DFT results

## surface-hydroxylated m-HfO2(-111) (2.3 OH_t and 2.3 OH_br per nm²), surface O atom (bonded to 2 Hf, and to Ga of the adsorbate; 0.7 Å below the adsorbate-free surface's top heavy atom) beside the adsorbed product of the step O-H* + GaEt3 → O-GaEt2* + C2H6, adsorbed at an areal density of 0.76/nm²
r2SCAN on r2SCAN+rVV10 geometries results
remark: the product may have lower forms
Bader effective charge of oxygen in the ground state: -1.30 e
O Bader charge (core-hole state, incl. hole charge): -0.79 e

## amorphous SiO2 with 4.1 OH groups/nm², surface O atom (bonded to Si, and to Zr of the adsorbate; 0.4 Å below the adsorbate-free surface's top heavy atom; one of 2 alike) beside the adsorbed product of the step O-H* + O-Zr(NEtMe)3* → (O)2Zr(NEtMe)2* + HNEtMe (earlier: Zr(NEtMe)4 binds at O-H and loses NEtMe as HNEtMe), adsorbed at an areal density of 0.69/nm²
r2SCAN on r2SCAN+rVV10 geometries results
remark: one small patch, and a learned potential made the glass; the surface is metastable, as it has a lower form; the product may have lower forms
Bader effective charge of oxygen in the ground state: -1.49 e
O Bader charge (core-hole state, incl. hole charge): -0.85 e
range (max − min) of O 1s shifts over like atoms in the initial-state approximation: 0.34 eV

## hydroxylated alpha-phase Al2O3 (0001) with 15.3 × 10¹⁴ bridging OH groups per cm², O atom (bonded to C and In; accepting an H bond from O; one of 6 alike) of intact adsorbed In(acac)3, adsorbed at an areal density of 0.73/nm²
r2SCAN on r2SCAN+rVV10 geometries results
Bader effective charge of oxygen in the ground state: -1.23 e
O Bader charge (core-hole state, incl. hole charge): -0.74 e
Bader electrons gained by the adsorbate upon core-hole creation (overestimates the charge transfer): 0.12
range (max − min) of O 1s shifts over like atoms in the initial-state approximation: 0.23 eV

## surface-hydroxylated m-ZrO2(001) (7.5 OH_br/nm²), O atom (in C5H7O2; bonded to C; accepting 2 H bonds from O) of reacted acetylacetone (enol) (split into C5H7O2 (on Zr) and H (on O)), adsorbed at an areal density of 0.93/nm²
r2SCAN on r2SCAN+rVV10 geometries results
remark: other products may be lower
Bader effective charge of oxygen in the ground state: -1.24 e
O Bader charge (core-hole state, incl. hole charge): -0.73 e
Bader electrons gained by the adsorbate upon core-hole creation (overestimates the charge transfer): 0.15